First-principles data

When 4H-I2Pb [P6_3mc] is calculated with optB86b-vdW, the net magnetic moment is 0.00 μB per atom.
We ran r2SCAN+rVV10 on monoclinic INbTe [Cm] and found that its net magnetic moment is 0.00 μB per atom.